First-principles data

r2SCAN+SOC predicts that Sr2CaBN3 (P4/mmm) (remark: doubtful) has a hole mass (harmonic mean over directions) of 0.705 m_e.
r²SCAN gives Rb2Na4AsP (Pmm2) (remark: doubtful) a hole mass (harmonic mean over directions) of 1.208 m_e.
GGA-PBEsol predicts that orthorhombic Al3PAs2 (Cmc2_1) has a hole mass (harmonic mean over directions) of 0.343 m_e, a shear modulus (Hill average) of 39.75 GPa, a Young's modulus (Hill average) of 101.8 GPa, a Poisson's ratio (Hill average) of 0.280 and a Vickers hardness (empirical estimate) of 6.002 GPa.
r2SCAN+D3(BJ) gives Mg2V2O7 (C2/m) a hole mass (harmonic mean over directions) of 2.212 m_e.